Simulation summary

## orthorhombic Lu2W3O12
DFT-r2SCAN results
r2SCAN gap without the coupling: 5.12 eV

## Cs4TlCa3Br12 (space group Im-3m)
r2SCAN+rVV10 results
mean Bader basin volume (Cs): 42.3 Å³
mean Bader basin volume (Tl): 22.6 Å³
mean Bader basin volume (Ca): 13.2 Å³
mean Bader basin volume (Br): 41.9 Å³

## Mg4MnPt15 (space group P4/mmm)
DFT-r2SCAN results
states at Fermi level with spin-orbit coupling: 0.88 per eV per atom
cohesive energy with spin-orbit coupling: 4.94 eV/atom

## Ba2InSe4 (space group P2_1/m)
r2SCAN+rVV10 results
band centre from the Fermi level (filled shells, Se 4p): -2.26 eV